Computed values

Ga2O3 in the amorphous state, Ga atom (neighbours O at 1.80, 1.82, 1.83 and 1.87 Å; nearest metal Ga at 2.96 Å; 3.23 Å from the defect) at an O vacancy (charge +1; the missing O was bonded to 3 Ga; nearest metals Ga at 1.5 Å, Ga at 1.8 Å, Ga at 2.3 Å, Ga at 3.2 Å and Ga at 3.3 Å) / r²SCAN (remark: not checked against measurements; a learned potential made the glass; this method's Ga and In couplings were 30 to 70% too small in two measured radicals; the isotropic part lacks core polarization; this form is never the stable one in HSE06) / ⁶⁹Ga Fermi-contact hyperfine constant: -36.6 MHz / ⁶⁹Ga hyperfine tensor eigenvalue closest to zero: -35.4 MHz / ⁶⁹Ga hyperfine tensor eigenvalue of second-largest magnitude: -36.8 MHz / ⁶⁹Ga hyperfine principal value (largest in magnitude): -37.7 MHz
an intermediate of the gas-phase silylation Ir(MeCp)(cod) + SiH4 → Ir(SiH3)(cod) + MeCpH, singlet, whose only reacting bonds are the old Ir-C and the new Ir-Si; MeCpH: 1-methylcyclopentadiene, cod: 1,5-cyclooctadiene / PW6B95-D3(BJ)//ωB97X-D3(BJ) (remark: not checked against measurements) / enthalpy relative to the separated reactants at 298 K: 42.8 kJ/mol
4H-SiC (P63mc), As on Si's site next to a vacancy of C, 4H polytype, charge 0, spin 1/2, on the hexagonal site of Si and the quasi-cubic site of C, about Cs symmetry, nucleus: Si with 4 C at 1.88 to 1.89 Å, 3.05 Å from the atom with the most spin / DD-PBE0 on HSE06 geometries / N↑ − N↓ in the atom's Voronoi cell: 0.017 electrons
SiO2 in the amorphous state, reaction Si-O + H2 → Si-H + H-O of one molecule with one Si-O bond, at the TS for cleavage of one typical Si–O bond (length 1.63 Å, Si–O–Si angle 142°, Si center bound to 4 O, departing O to 2 Si) / r2SCAN+rVV10 (remark: a learned potential made the glass) / imaginary frequency ν‡ with the rest of the glass network frozen: 769 cm^-1 / Si–O distance (attacked atom to leaving atom): 1.83 Å / distance between the attacked Si and the attacking H of the molecule: 1.68 Å / internuclear distance r between the attacking and transferred H atoms of the molecule: 1.25 Å / separation between the departing oxygen and the hydrogen being transferred: 1.07 Å
hydroxylated rutile SnO2(110), with 4.7 terminal OH and 4.7 bridging OH per nm², full inhibitor layer of butanethiol (bound by BuSH + OH* → C4H9S* + H2O), 3.1 molecules per nm² in a 1.29 nm² surface cell / r2SCAN+rVV10 (remark: this method missed its lab check on layers' densities and losses; this layer may not form) / mean per-molecule reaction energy (ΔE): -0.21 eV / adsorption reaction energy of the weakest-bound molecule in the layer (negative = exothermic): -0.11 eV
gas-phase reaction SbEt3 + H2O → SbEt2(OH) + C2H6 / r2SCAN-D4//PBE0-D3(BJ) (remark: not checked against measurements; the barrier from the reactants' complex may be much higher) / one-step barrier height in enthalpy at 298 K with respect to the free reactants: 160.8 kJ/mol
a-Al2O3 surface, no adsorbates, reaction Al* + WCl6(g) → [1 W in Al's place, with 3 Cl adsorbed]* + AlCl3(g) at a top Al atom (originally bonded to 3 O), surface area of 1.11 nm² per cell / HSE06-D3(BJ)//r2SCAN+rVV10 (remark: not checked against measurements; one patch of a glass that a learned potential made) / conversion reaction energy: -2.93 eV
silicon (100) surface in the 2×1 reconstruction with one chlorine atom bonded to each dimer atom, surface Si atom (bonded to 3 Si, and to O of the adsorbate; 1.9 Å below the adsorbate-free surface's top heavy atom; one of 2 alike) beside reacted Hf(OMe)4 (turned into C4H12Cl2HfO4 (with Cl2 from the slab, on Si)), coverage 0.85 × 10¹⁴ cm⁻² / PBEsol ΔSCF on r2SCAN+rVV10 geometries (remark: its lab check passed, but had no case like this; other products may be lower) / Si 2p3/2 core ionization energy (relative to the vacuum level of the surface with no adsorbate, calibrated using one experimental peak): 105.91 eV / E_B(Si 2p3/2) − E_B(substrate Si 2p3/2): 0.90 eV